DFT results

Within DFT (r2SCAN), hexagonal TaTi2C2N (P6_3/mmc) is found to have a K0 of 295 GPa.

Within DFT (r2SCAN), tetragonal ReW2Si (P4/nmm) is found to have a K0 of 302 GPa.